HSE06 predicts that oxygen vacancy with 2 incorporated hydrogen atoms near the interface of monoclinic HfO₂(001) on amorphous SiO₂ (z = 5.9 Å into m-HfO₂, with z = 0 at interface 1) (remark: one site in one model; a metastable level; its depth differs with its charge; this method missed its lab check) has a CTL (+2/+1) relative to the m-HfO₂ VBM of 5.14 eV, a CTL (+1/0) relative to the m-HfO₂ VBM of 3.09 eV, a CTL (0/-1) relative to the m-HfO₂ VBM of 5.41 eV, a CTL (-1/-2) relative to the m-HfO₂ VBM of 5.14 eV and a CTL (-2/-3) relative to the m-HfO₂ VBM of 5.60 eV.